Q: What does r2SCAN meta-GGA give for a LaRh<sub>3</sub>/AlN(000-1) Schottky contact?
A: The interface energy is 1.70 J/m2.